{"formula": "Li2PbF6", "sg": "P4_2/mnm", "xc": "r²SCAN+rVV10", "hole effective mass in the heaviest direction [m_e]": 4.32, "splitting between the top two valence bands at the VBM [eV]": 0.26, "minimum interband spacing to the next-higher band over near-edge electron states [eV]": 0.55, "minimum energy spacing between the highest and second-highest valence bands near the band edge [eV]": 0.06, "splitting between the spin-up and spin-down conduction band minima [eV]": 0.00, "magnitude of the exchange splitting of the valence band edge [eV]": 0.00}
{"formula": "pyrochlore La2Zr2O7", "xc": "PBEsol, Reuss's bound at 300 K", "BR (300 K, PBEsol) [GPa]": 162, "expt.": "bulk modulus = 171 GPa (pyrochlore, 298 K, value for fully dense material, ultrasonic pulse-echo)"}
{"formula": "WSe2 grown at 1000 °C (anion share 0.6) with Ta at a doping level of 10^20.64 cm⁻³", "xc": "VASP (PBEsol with hybrid band edges)", "log10 p (cm^-3)": 20.64, "acceptor ionization energy EA [eV]": 0.158, "dopant supersaturation [eV]": -0.0712}
{"formula": "InAs–GaAs alloy (47% GaAs) doped with Zn to 10^18.5 cm⁻³, grown at 850 °C, anion share 0.6 and a hydrogen partial pressure of 10^−1 bar, with a post-growth anneal at 400 °C", "xc": "HSE (33% exact exchange) defect and phase energies with PBEsol corrections in mass action", "dopant supersaturation [eV]": -0.647}
{"formula": "SiO2: α-quartz with 1 N added and 2 O removed, in charge state +1, structure f463ed", "xc": "DFT (r2SCAN)", "E − E_start [eV]": -1.70}
{"formula": "AcThN2", "sg": "R-3m", "xc": "DFT (r2SCAN)", "net spin moment [μB per atom]": 0.0}
{"formula": "diamond (C), doped with 10^20.05 cm⁻³ B and 10^18 cm⁻³ N, grown at 1700 °C with 10^−1 bar of hydrogen, annealed at 600 °C", "xc": "Our DFT code (r²SCAN)", "remark": "hydrogen from H2 or its compound with the anion, whichever gives it the lower chemical potential", "log10 p (cm^-3)": 19.71, "log10 of the solubility limit in cm⁻³": 15.80, "dopant supersaturation [eV]": 0.440}
{"formula": "Ga3InAs4 under −1.2% strain", "xc": "DFT (PBEsol)", "mixing energy relative to the binary end members [meV per atom]": 17.3}
{"formula": "ZrNiCu2As2", "sg": "P-3m1", "xc": "DFT (r2SCAN)", "ρ_calc [g cm⁻³]": 8.11, "cohesive energy [eV atom⁻¹]": 4.33, "DOS at the Fermi level [per eV per atom]": 0.20}
{"formula": "PbMn2O6", "sg": "P-31m", "xc": "r²SCAN+U", "net spin moment [μB per atom]": 0.0}
{"formula": "structure with chemical formula Ga2In2As3P", "xc": "DFT (PBEsol)", "mixing energy relative to the binary end members [meV per atom]": 36.4}
{"formula": "defect formed in the 4H polytype of SiC by removing 1 Si and inserting 4 C (charge state −2, geometry 742333)", "xc": "Our DFT code (PBEsol)", "E − E_start [eV]": 1.50}
{"formula": "BiCdO2Cl", "sg": "Cmcm", "xc": "r²SCAN+rVV10", "m*_DOS,e [m_e]": 0.52, "lightest principal electron mass [m_e]": 0.40, "effective electron mass mn* in the direction of largest mass [m_e]": 0.79, "splitting between the lowest and next conduction bands at the conduction band minimum [eV]": 1.12, "DOS effective mass md* for holes [m_e]": 4.18, "lowest hole effective mass in any crystal direction [m_e]": 0.61}
{"formula": "WS2 grown at 1100 °C (anion share 0.9) with Nb at a doping level of 10^20 cm⁻³", "xc": "VASP (PBEsol)", "log10 p (cm^-3)": 20.00, "dopant supersaturation [eV]": -0.682}
{"formula": "perovskite LaScO3", "xc": "NEVPT2", "vertical excitation energy to the ⁴T2 state of Cr(III) [eV]": 2.11, "Cr(III) ⁴T1(F) vertical excitation energy [eV]": 3.13}
{"formula": "ZrTiAs", "sg": "I4/mmm", "case": "(001) surface", "xc": "RPBE", "nitrogen adsorption energy calculated with the RPBE functional [eV]": -0.42}
{"formula": "AcThB2C2", "sg": "C2/m", "xc": "DFT (r2SCAN)", "ρ_calc [g cm⁻³]": 8.30, "formation energy with respect to competing phases [meV per atom]": 29, "cohesive energy [eV atom⁻¹]": 6.62, "DOS at the Fermi level [per eV per atom]": 0.33}
{"formula": "CoBe2Al3", "sg": "C2/m", "xc": "DFT (r2SCAN)", "ρ_calc [g cm⁻³]": 3.76, "formation energy with respect to competing phases [meV per atom]": 113, "cohesive energy [eV atom⁻¹]": 4.03, "DOS at the Fermi level [per eV per atom]": 0.32}
{"formula": "YCo2B2(0 0 1) slab", "sg": "I4/mmm", "case": "ISPIN = 1", "xc": "DFT (r2SCAN)", "surface energy per unit area [J/m^2]": 2.0}
{"formula": "Pr2ScPt2", "sg": "Immm", "xc": "DFT (r2SCAN)", "ρ_calc [g cm⁻³]": 9.67, "formation energy with respect to competing phases [meV per atom]": 69, "DOS at the Fermi level [per eV per atom]": 1.00}
{"formula": "BaTiSi3O9", "sg": "P-6c2", "case": "ion: Cu, by: interstitial", "xc": "the learned potential PET-MAD (on structures that it relaxed and DFT didn't)", "MLIP-predicted Em(Cu_i) [eV]": 1.19, "3D migration barrier of interstitial Cu (machine-learning potential) [eV]": 1.73}
{"formula": "Li4Re4O8BrF15", "sg": "Pm", "xc": "r²SCAN+rVV10", "atomic volume [Å3/atom]": 13}
{"formula": "BaRu4B4", "sg": "P4_2/n", "xc": "DFT (r2SCAN)", "atomic volume [Å3/atom]": 13}
{"formula": "Pt(111) surface at a temperature of 350 °C and a pressure of 100 Pa", "xc": "VASP (RPBE)", "remark": "counted from water less hydrogen", "energy of oxygen in the adsorbed state [eV]": 1.29}
{"formula": "NaLiAu", "sg": "Pnma", "xc": "DFT (r2SCAN)", "E_f [eV atom⁻¹]": -0.3}
{"formula": "ZrCuAl2", "sg": "P4/mmm", "xc": "DFT (r2SCAN)", "atomic volume [Å3/atom]": 16}
{"formula": "NpO3", "sg": "I4/mcm", "xc": "DFT (r2SCAN)", "ρ_calc [g cm⁻³]": 6.92, "formation energy with respect to competing phases [meV per atom]": 33, "cohesive energy [eV atom⁻¹]": 6.16}
{"formula": "VCr3B4", "sg": "Cm", "xc": "DFT (r2SCAN)", "ρ_calc [g cm⁻³]": 6.16, "formation energy with respect to competing phases [meV per atom]": 4, "cohesive energy [eV atom⁻¹]": 5.53, "DOS at the Fermi level [per eV per atom]": 0.52}
{"formula": "CuMg2O2F", "sg": "R-3m", "xc": "DFT (r2SCAN)", "E_f [eV atom⁻¹]": -2.5}
{"formula": "CsPd2P2", "sg": "I4/mmm", "xc": "r²SCAN+rVV10", "E_f [eV atom⁻¹]": -0.5}
{"formula": "CdTe grown at 800 °C (anion share 0.25) with P at a doping level of 10^17 cm⁻³", "xc": "Our DFT code (r²SCAN)", "log10 p (cm^-3)": 17.23, "dopant supersaturation [eV]": -0.935}
{"formula": "Ge2TeSe", "sg": "Pm", "xc": "r²SCAN+D4", "net spin moment [μB per atom]": 0.0}